Task: estimate the DFT-r2SCAN result for ScZrPt2SnBi (P-4m2).
Answer: total magnetic moment per atom 0.00 μ_B/atom

Q: What does r²SCAN+rVV10 give for orthorhombic Er$_5$Hg$_2$Te$_2$ (Cmce, no. 64) (remark: 4f moments left out)?
A: The total magnetic moment per atom is 0.10 μ_B/atom.

Q: What does DFT-r2SCAN give for rhombohedral BaTeO$_3$ (R3c, no. 161)?
A: The total magnetic moment per atom is 0.00 μ_B/atom.

Task: estimate the DFT-r2SCAN result for orthorhombic Al$_2$TaO$_4$N (Pnma, no. 62).
Answer: total magnetic moment per atom 0.00 μ_B/atom

Task: estimate the r²SCAN+rVV10 result for trigonal BaCa$_2$P$_2$ (P$\bar{3}$m1, no. 164).
Answer: total magnetic moment per atom 0.00 μ_B/atom

Task: estimate the DFT-r2SCAN result for Y2ScN3 (P-3m1).
Answer: total magnetic moment per atom 0.00 μ_B/atom

Task: estimate the r²SCAN+rVV10 result for rhombohedral Mn$_2$ZnAl$_6$Sb$_6$Te$_3$ (R3, no. 146).
Answer: total magnetic moment per atom 0.00 μ_B/atom

Q: What does r²SCAN+rVV10 give for tetragonal PbHgTi$_2$O$_6$ (P4$_2$/nmc, no. 137)?
A: The total magnetic moment per atom is 0.00 μ_B/atom.